SrF2(111), reaction Sr* + 2 F* + 2 HI(g) → Sr vacancy + SrI2(g) + 2 HF(g) at a top Sr atom (originally bonded to 7 F), 1.29 nm² cell
functional: HSE06-D3(BJ)//r2SCAN+rVV10
remark: r2SCAN+rVV10 missed its lab check on which materials etch
overall reaction energy per atom removed: 5.66 eV

(100) facet of AgCl, reaction Ag* + Cl* + HI(g) → Ag vacancy + AgI(g) + HCl(g) at a top Ag atom (originally bonded to 4 Cl), 1.81 nm² cell
functional: RPBE//r2SCAN+rVV10
remark: r2SCAN+rVV10 missed its lab check on which materials etch; the whole slab distorted, so it may not be the real surface
overall reaction energy per atom removed: 0.38 eV

bulk SnF4 (I4/mmm), etch reaction SnF4(s) + N2H4(g) → SnF4(N2H4)(g)
functional: rev-vdW-DF2//r2SCAN+rVV10
remark: only r2SCAN+rVV10 has a lab check's verdict
overall reaction energy per atom removed: 0.18 eV

fluorinated (-111)-oriented slab of monoclinic ZrO2 with 18.0 × 10¹⁴ fluorine atoms per cm², reaction Zr* + 4 F* + 3 Htfac(g) → Zr vacancy + ZrF(tfac)3(g) + 3 HF(g) (tfac = trifluoroacetylacetonate) at a top Zr atom (originally bonded to 6 F; already out on the surface, 6.4 Å from its lattice site), in a rebuilt form of the surface, 1.33 nm² cell
functional: rev-vdW-DF2//r2SCAN+rVV10
remark: r2SCAN+rVV10 missed its lab check on which materials etch; the surface has many rebuilt forms, and lower ones may exist; the surface is metastable, as it has a lower form
overall reaction energy per atom removed: 1.99 eV

ScF3(s) (Pm-3m), etch reaction ScF3(s) + THF(g) → ScF3(THF)(g)
functional: rev-vdW-DF2//r2SCAN+rVV10
remark: only r2SCAN+rVV10 has a lab check's verdict
overall reaction energy per atom removed: 1.85 eV

CrF3(01-12) (5-fold-coordinated site), reaction Cr* + 3 F* + 2 SiCl4(g) → Cr vacancy + CrFCl2(g) + 2 SiFCl3(g) at a top Cr atom (originally bonded to 5 F), 1.27 nm² cell
functional: rev-vdW-DF2//r2SCAN+rVV10
remark: r2SCAN+rVV10 missed its lab check on which materials etch; includes a rearrangement of the surface; its electronic state is in doubt
overall reaction energy per atom removed: 3.61 eV

PbF2 (β polymorph), (111) surface, reaction Pb* + 2 F* + 2 SiCl4(g) → Pb vacancy + PbCl2(g) + 2 SiFCl3(g) at a top Pb atom (originally bonded to 7 F), 1.35 nm² cell
functional: RPBE//r2SCAN+rVV10
remark: r2SCAN+rVV10 missed its lab check on which materials etch; may include a rearrangement of the surface; the vacancy's form may be peculiar to r2SCAN+rVV10
overall reaction energy per atom removed: 1.26 eV

surface-fluorinated rutile-type SnO2(110) with an areal F density of 9.3 nm⁻², reaction Sn* + 4 F* + 2 iPrOH(g) → Sn vacancy + SnF2(OiPr)2(g) + 2 HF(g) at a top Sn atom (originally bonded to 5 O and 1 F), 1.29 nm² cell
functional: rev-vdW-DF2//r2SCAN+rVV10
remark: r2SCAN+rVV10 missed its lab check on which materials etch; sensitive to the slab's thickness
overall reaction energy per atom removed: 4.97 eV

MnCl2(s) (R-3m), etch reaction MnCl2(s) + N2H4(g) → MnCl2(N2H4)(g)
functional: RPBE//r2SCAN+rVV10
remark: only r2SCAN+rVV10 has a lab check's verdict
overall reaction energy per atom removed: 0.07 eV

fluorinated anatase TiO2(101) with an F coverage of 10.3 nm⁻², reaction Ti* + 4 F* + HI(g) → Ti vacancy + TiF3I(g) + HF(g) at a top Ti atom (originally bonded to 4 O and 2 F), 1.16 nm² cell
functional: r2SCAN+rVV10
remark: this method missed its lab check on which materials etch
overall reaction energy per atom removed: 3.92 eV

GaF3(01-12) (5-fold-coordinated site), reaction Ga* + 3 F* + 2 Hdmae(g) → Ga vacancy + GaF(dmae)2(g) + 2 HF(g) (dmae = 2-dimethylaminoethoxide) at a top Ga atom (originally bonded to 5 F), 2.01 nm² cell
functional: rev-vdW-DF2//r2SCAN+rVV10
remark: r2SCAN+rVV10 missed its lab check on which materials etch
overall reaction energy per atom removed: 2.51 eV

(100) facet of LiF, reaction Li* + F* + DME(g) → Li vacancy + LiF(DME)(g) (DME = 1,2-dimethoxyethane) at a top Li atom (originally bonded to 5 F), 1.18 nm² cell
functional: HSE06-D3(BJ)//r2SCAN+rVV10
remark: not checked against measurements
overall reaction energy per atom removed: 3.04 eV